First-principles data

Crystal, Symmetry, Method, Energy relative to the composition-weighted average of ZrTiO4 and HfTiO4 in their P2/c forms [meV atom⁻¹]
HfZrTi2O8, P2, PET-MAD-S 1.6 (machine-learned potential), 0.423